First-principles data

Calculations on an O atom (bonded to 4 Zn; 3.37 Å from the defect) at an O vacancy (charge +2; the missing O was bonded to 1 Ga and 3 Zn; nearest metals Zn at 1.8 Å, Zn at 2.1 Å, Zn at 2.3 Å, Ga at 2.5 Å and Zn at 3.2 Å) in amorphous Ga-Zn-O with Ga:Zn = 1:5 with r²SCAN (remark: such values missed their lab check; a learned potential made the glass) yield a ¹⁷O quadrupolar coupling constant C_Q of 2.59 MHz and an asymmetry ηQ of the quadrupole coupling tensor of 0.47.